Computed values

B$_{4}$C [Cm], Se substitutional on C, on the 2a site with 6 B neighbours at a mean 1.74 Å
functional: r2SCAN
nearest-neighbour Se–B distance, charge state +2: 1.89 Å
selenium displacement from the lattice site in the +2 charge state: 0.15 Å
nearest-neighbour Se–B distance, charge state 0: 1.86 Å
selenium displacement from the lattice site in the 0 charge state: 0.56 Å
nearest-neighbour Se–B distance, charge state -2: 1.91 Å
selenium displacement from the lattice site in the -2 charge state: 0.76 Å